VIn2AlO6 (R3) by EV93 → largest spin moment on one atom 1.850 μB
ordered VW0.5Mo0.5Te4 (P3m1) by SCAN+rVV10 → largest spin moment on one atom 1.291 μB
Rb4K2Fe2O5 (Cm) by PBEsol+U → largest spin moment on one atom 3.556 μB
MgMn2F6 (R-3), (0001) surface, 10.1 Å film by PBEsol+U+SOC → largest spin moment on one atom 4.708 μB, largest orbital moment on one atom, in size 0.002 μB
RbCrVCl6 (P312), (11-20) surface, 6.2 Å film by HSE06 → largest spin moment on one atom 3.524 μB
Na2SVO4F3 (P-1) by r²SCAN → largest spin moment on one atom 1.629 μB
Ru2Co2NiSi10, (110)-oriented slab, about 9 Å thick (on the ordered crystal's own axes), with V for the outermost Co by HSE12 → largest spin moment on one atom 2.236 μB
CoAlF6 (R-3), (10-10) surface, 7.2 Å film by r²SCAN → largest spin moment on one atom 3.212 μB
VNbO4(001) (I4_1/a), 12.6 Å film by r2SCAN+D3(BJ)-ATM → largest spin moment on one atom 1.626 μB
Li4NbFe3O12 (P2) by PBEsol (remark: not the ground state) → largest spin moment on one atom 2.135 μB
Ba3IrO6(010) (C2/m), 6.0 Å film by HSE06 (remark: not the ground state) → largest spin moment on one atom 1.309 μB
ordered Cs0.5Rb0.5MnBr3 (P-6m2) by WC (remark: not the ground state) → largest spin moment on one atom 4.467 μB, energy of mixing from CsMnBr3 and RbMnBr3 in the P63/mmc structure 0.555 meV/atom
MnSb2Te4 (P-1) by r²SCAN (remark: not the ground state) → largest spin moment on one atom 4.270 μB
Pu2Ni2In(100) (P4/mbm), 10.6 Å film by PBEsol (remark: not the ground state) → largest spin moment on one atom 4.924 μB
ordered Sr0.5Ca0.5UO4 (P2/m), point defect Va_O^0 (site 3 of 4), 24-atom cell by PBEsol (remark: doubtful) → largest spin moment on one atom 0.821 μB
MgZnPbMnO6 (R3) by DD-RSH-CAM → largest spin moment on one atom 3.299 μB